1. Ag4CuAu3P4 in I-42m: r2SCAN volume per atom 17.5 Å³ per atom
2. tetragonal LiS₂Sc in I4₁/amd: HSE06 heat of formation -1.94 eV per atom
3. monoclinic C₄HfNbV₂ in P2/m, on the lattice of HfNbTi2C4: v2-sregTM density of states N(E) averaged over approximately EF ± 0.2 eV 0.494 states/eV per atom
4. rhombohedral MgCN₂ (magnesium cyanamide) in R-3m, +2.25% biaxial strain in the (0001) plane, other dimensions held: HSE12 calculated band gap Eg 5.62 eV
5. Sc2AsPO6 in R3m: SevenNet-0 (machine-learned potential) elastic stiffness coefficient c44 17.55 GPa, highest zone-center phonon frequency of the computed cell 698.8 cm⁻¹, energy relative to the composition-weighted average of ScAsO₃ and ScPO₃ in their R3m forms 20.26 meV/atom, ν (Hill average) 0.340, polycrystalline longitudinal sound velocity 5.494 km/s, transverse acoustic velocity vT in polycrystalline form 2.706 km/s
6. MgHg2Se3 in P63mc: PBEsol Voigt–Reuss–Hill shear modulus 13.34 GPa, isotropic Young's modulus in the Voigt–Reuss–Hill (VRH) scheme 36.70 GPa, elastic stiffness coefficient c11 69.14 GPa, elastic stiffness coefficient c12 44.31 GPa, elastic stiffness coefficient c13 35.34 GPa, elastic stiffness coefficient c33 76.03 GPa
7. tetragonal B₄CO₄ in I-4: PBEsol heat of formation -1.82 eV per atom
8. Mg5HgO6 in C2/m: LDA volume per atom 10.2 Å³ per atom
9. rhombohedral ordered Mg₀.₄Cd₀.₆S₀.₂Se₀.₈ in R3m, -1.5% biaxial strain in the (0001) plane: vdW-DF2 volume per atom 29.0 Å³ per atom
10. orthorhombic ordered Sn₀.₂Ge₀.₇Si₀.₁ in Imm2: SCAN density of states N(E) averaged over approximately EF ± 0.4 eV 0.037 states/eV per atom
11. delafossite CuInO2 in R-3m, -0.5% uniaxial strain along [0001]: evGW@r²SCAN calculated lowest direct bandgap 2.879 eV
12. orthorhombic B₃W₂ in Imm2: r²SCAN-L volume per atom 9.8 Å³ per atom